{"formula": "tetragonal RhPt", "sg": "#123", "case": "neutral Pt vacancy, Rh-rich case, periodic cell with 32 atoms", "xc": "DFT (PBE)", "formation enthalpy [eV]": 1.39}